Calculated properties

We ran HSE06 on CdMgO$_{6}$Sn$_{2}$ (R3) and found that its volume per atom is 11.9 Å³ per atom.
When rock-salt SeY is calculated with r²SCAN+rVV10, for the best-conducting or the mean polarisation, the energy of the first plasmon for the polarisation of highest conductivity or averaged over polarisations is 2.80 eV.
When Cl$_{2}$I$_{3}$Nb (Imm2) is calculated with r²SCAN+rVV10, the ΔH$_{f}$ is -0.89 eV per atom.
We ran HSE06 on CsCuO (Cmcm) and found that its theoretical lowest direct bandgap is 2.32 eV.